1. a-In–Ga–Zn–O with cation ratio In:Ga:Zn = 1:1:4, Zn atom (bonded to 4 O at 1.95 to 2.08 Å), non-defective cell, melt-quench realization 1: HSE06 on r2SCAN geometries (remark: such values missed their lab check; a learned potential made the glass) C_Q (e²qQ/h) of ⁶⁷Zn 20.0 MHz
2. InGaZnO4 in the amorphous phase, Zn atom (bonded to 5 O; 3.87 Å from the defect) at an O vacancy (charge +2; the missing O was bonded to 2 In, 1 Ga and 1 Zn; nearest metals Zn at 2.5 Å, In at 2.5 Å, Ga at 2.7 Å, In at 2.8 Å and Zn at 3.1 Å): r²SCAN (remark: such values missed their lab check; a learned potential made the glass) C_Q (e²qQ/h) of ⁶⁷Zn 38.8 MHz, EFG asymmetry parameter η 0.70